First-principles data

gaseous SbCl3(CO) | PBE0-D3(BJ) | Sb-L bond length (L bound through Cl) 2.340 Å | Sb-L bond length (L bound through C) 3.302 Å | partial charge on the central Sb from IAO population analysis 1.08 e | central-atom Sb charge from Bader charge analysis 1.62 e